trigonal TiPbTeO6 (P312) by r²SCAN → density 6.27 g/cm³, energy above competing phases -23 meV/atom, cohesive energy 4.91 eV/atom
monoclinic TaMn2Se6 (C2/m) by r²SCAN+rVV10 → density 6.41 g/cm³, energy above competing phases 24 meV/atom, cohesive energy 4.23 eV/atom, states at Fermi level 0.35 per eV per atom
trigonal Nd6Ge3S14 (P3) by r²SCAN+rVV10 → density 4.88 g/cm³, energy above competing phases -2 meV/atom [observed: Nd6Ge3S14 (hexagonal, Dy6Ge2.5S14 type, P63): density 4.91 g/cm³ (X-ray density)]
orthorhombic YLaTe3 (Pnma) by HSE → volume 32.1 Å³/atom
monoclinic Bi2Ca2O5(100) (P2_1/m) by r²SCAN → surface energy 0.16 J/m2
BiAsTeSe2 (R3m) by r²SCAN+rVV10 → bulk modulus 35 GPa
monoclinic SnZnCu2Te3Se (Cm) by r²SCAN+rVV10 → formation energy -0.29 eV/atom
tetragonal Zn5AgCu4(111) (P4/mmm) by r²SCAN → surface energy 1.33 J/m2